Ga3Se in R-3m by r²SCAN+rVV10 => formation energy -0.14 eV per atom